DFT results

| crystal | symmetry | method | remark | mixing energy relative to LaMoO4 and YMoO4 in the I41/amd structure [meV/atom] |
|---|---|---|---|---|
| LaYMo2O8 | I-4m2 | HSE06 hybrid DFT | doubtful: it includes the strain energy of another functional's geometry | 15.65 |